Calculated properties

Within vdW-DF2, SiHBr3 [P63] (P = 2 GPa) is found to have an atomic volume of 26.9 Å³/atom. C54 TiSi2 [Fddd] (shear strain of +1.5% between the [100] and [001] directions) was studied in SCAN, where its N(E) within ~0.2 eV of EF equals 0.349 states/eV per atom. TiNbZn4 [F-43m] ((001) plane strained biaxially by -3%) was studied in PBEsol+DMFT, where its calculated electronic band gap equals 0.00 eV. VTe [Cmcm] (fixed VSe cell) was studied in PBEsol+DMFT, where its largest local d moment surviving at long times in the paramagnet equals 1.650 μ_B and its highest instantaneous on-site magnetic moment of the d electrons equals 2.410 μ_B. Within r²SCAN+rVV10, Ca2Au2STeF2 [P4mm] is found to have a CBM effective mass of 0.27 m_e. Na2MgZrSeS3 [Pm] was studied in HSE06 hybrid DFT (remark: doubtful: it includes the strain energy of another functional's geometry), where its ΔHf equals -1.54 eV per atom. MgPbP2 [I-42d] (ε_[001] = +1.6%, uniaxial) was studied in GAM, where its CBM effective mass equals 0.09 m_e. Within r2SCAN meta-GGA, HfZrTi2Nb4Ge4 [Amm2] (ε_[100] = +2%, uniaxial) is found to have a N(E) within ~0.4 eV of EF of 0.544 states/eV per atom, a strain energy of 5.949 meV atom⁻¹ and a uniaxial tensile stress (negative in compression) of 5.290 GPa.